At the DFT-HSE06 level, Cu at the In position (Cu$_{\mathrm{In}}$) in cubic In$_{2}$O$_{3}$ (charge 0, spin 1, on the In site with 6 O at a mean 2.18 Å, about S6 symmetry, nucleus: In with 6 O at 2.13 to 2.22 Å, 3.3 Å from the atom with the most spin, mean of 6 alike) shows a quadrupole coupling eQVzz/h of ¹¹⁵In of 121 MHz, a field-gradient asymmetry η of 0.82, a net spin on the atom (in its Voronoi cell) of -0.002 electrons, a net s spin on the atom (in its PAW sphere) of -0.002 electrons and a net p spin on the atom (in its PAW sphere) of -0.001 electrons.

According to r2SCAN on HSE06 geometries, a defect pair of a Zn monovacancy and Hf at the In position (V$_{\mathrm{Zn}}$–Hf$_{\mathrm{In}}$) in indium gallium zinc oxide InGaZnO$_{4}$ (No. 10) (Ga and Zn ordered in rows, charge 0, spin 1/2, on the In site with 6 O at a mean 2.19 Å, about C1 symmetry, nucleus: In with 6 O at 2.11 to 2.24 Å, 4.75 Å from the atom with the most spin) (remark: this charge is never the stable one; the sign means little, as η is near 1) has a quadrupole coupling eQVzz/h of ¹¹⁵In of 166 MHz.